Computed values

We ran PW91 on Sc2InAlO6 (space group P-6m2) (remark: doubtful: it includes the strain energy of another functional's geometry) and found that its formation energy from the elements is -2.8 eV/atom.
When SnGeO₄ (space group No. 65) is calculated with DFT (PBEsol), the lattice parameter along the a axis is 6.456 Å, the lattice parameter b is 6.560 Å, the c-axis lattice parameter is 3.054 Å, the ρ is 6.557 g cm⁻³, the average nearest-neighbor distance is 1.932 Å and the minimum distance from Ge to its nearest neighbors is 1.891 Å.